First-principles data

## VNi2Si3 [P-4m2]
DFT (r2SCAN) results
formation energy: -0.35 eV/atom